DFT results

We ran rev-vdW-DF2 on neutral O in an interstitial position in ReNCl4 (rhenium nitride tetrachloride) (I4, #79) (24-atom cell, from the pure elements) and found that its energy of formation is 0.11 eV.
When a neutral vacant Mo site in HfMoN2 (P-6m2, #187) (36-atom cell, from the pure elements) is calculated with SevenNet-l3i5 (machine-learned potential), the energy of formation is 0.84 eV.
When a neutral O vacancy (4-fold site) in Sr2HfSnO6 (C2/m) (30-atom cell, from the pure elements) is calculated with r²SCAN+D3(BJ)-ATM (remark: doubtful: it includes the strain energy of another functional's geometry), the energy of formation is 5.22 eV.
We ran DFT-PBE on a neutral Sb vacancy in InAlPSb (R3m) (28-atom cell, from the pure elements) and found that its energy of formation is -0.11 eV.
When a neutral vacant B site in Ta3B2 (P4/mbm, #127) (30-atom cell, B-rich) is calculated with DFT (LDA) (remark: doubtful: it includes the strain energy of another functional's geometry), the energy of formation is 3.52 eV.
We ran DFT-r2SCAN on neutral O in an interstitial position in SnGe3Si8 (P1, #1) (24-atom cell, from the pure elements) and found that its energy of formation is -2.65 eV.
We ran DFT-PBE on a neutral S vacancy (site 1 of 7) in HfSn3S7Se (P3m1) (36-atom cell, from the pure elements) (remark: doubtful: it includes the strain energy of another functional's geometry) and found that its energy of formation is 3.81 eV.
We ran DFT (LDA) on a neutral As-on-Sb antisite defect (site 2 of 3) in In2Ga4Sb3As3 (P3m1, #156) (36-atom cell, from the pure elements) (remark: doubtful: it includes the strain energy of another functional's geometry) and found that its energy of formation is 0.02 eV.
When a neutral Ti vacancy in ZrTiN2 (R-3m) (28-atom cell, from the pure elements) is calculated with BLYP (remark: doubtful: it includes the strain energy of another functional's geometry), the energy of formation is 2.25 eV.
When a neutral Mg vacancy (site 1 of 3) in MgZnO2 (P3m1) (36-atom cell, from the pure elements) is calculated with DFT-PBEsol, the energy of formation is 8.65 eV.
We ran PET-OMat-S (machine-learned potential) on a neutral vacant Be site in β-beryllium monoxide (32-atom cell, Be-rich) and found that its energy of formation is 8.41 eV.
We ran DFT-r2SCAN on a neutral Ni-on-Co antisite (next to 6 Co, 4 Mn and 2 Ni) in MnCo2Ni (Pmm2) (32-atom cell, from the pure elements) (remark: doubtful: it includes the strain energy of another functional's geometry) and found that its energy of formation is -0.30 eV.
We ran DFT-r2SCAN on a neutral vacant Cl site (5-fold site) in Li6MgCl8 Suzuki phase (30-atom cell, from the pure elements) (remark: doubtful: it includes the strain energy of another functional's geometry) and found that its energy of formation is 4.87 eV.
We ran r²SCAN+D4 on a neutral vacant O site (site 7 of 8) in Mg2GaAl3O8 (P1, #1) (28-atom cell, from the pure elements) (remark: doubtful: it includes the strain energy of another functional's geometry) and found that its energy of formation is 4.66 eV.
When a neutral Ge-on-Te antisite defect (site 2 of 2) in Ge7SeTe6 (R3, #146) (28-atom cell, from the pure elements) is calculated with r²SCAN+rVV10 (remark: doubtful: it includes the strain energy of another functional's geometry), the energy of formation is 1.57 eV.
We ran DFT-PBEsol on a neutral Pb-on-Te antisite defect in PbCdTe2 (R-3m, #166) (28-atom cell, from the pure elements) and found that its energy of formation is 1.56 eV.
We ran PBE+D4 on a neutral Al-on-Sb antisite defect in In3AlAs3Sb (R3m, #160) (32-atom cell, from the pure elements) (remark: doubtful: it includes the strain energy of another functional's geometry) and found that its energy of formation is 1.18 eV.
We ran MACE-MPA-0 (machine-learned potential) on a neutral vacant N site (next to 6 Hf) in Hf3ZrC2N2 (Pmm2, #25) (32-atom cell, from the pure elements) and found that its energy of formation is 3.86 eV.
We ran r²SCAN+rVV10 on a neutral vacant S site (next to 3 W) in WSnS2Se2 (P3m1, #156) (24-atom cell, from the pure elements) (remark: doubtful: it includes the strain energy of another functional's geometry) and found that its energy of formation is 4.31 eV.
We ran DFT (LDA) on a neutral vacant Zn site (site 1 of 2) in CdHg2Zn2Te5 (Imm2, #44) (30-atom cell, from the pure elements) (remark: doubtful: it includes the strain energy of another functional's geometry) and found that its energy of formation is 2.16 eV.
We ran PET-OMat-S (machine-learned potential) on a neutral vacant Ag site in B1 silver monobromide (32-atom cell, Ag-rich) and found that its energy of formation is 0.00 eV.
When a neutral vacant Ga site (site 1 of 4) in Ga4AlAs5 (R3m, #160) (40-atom cell, from the pure elements) is calculated with PET-OMat-S+D3(BJ) (machine-learned potential), the energy of formation is 3.02 eV.
When a neutral vacant Sr site in Sr2AsH (P4/mmm, #123) (32-atom cell, from the pure elements) is calculated with SevenNet-0 (machine-learned potential), the energy of formation is 1.87 eV.
We ran SevenNet-0 (machine-learned potential) on a neutral vacant O site in scheelite-type silver(I) perrhenate (24-atom cell, from the pure elements) and found that its energy of formation is 3.31 eV.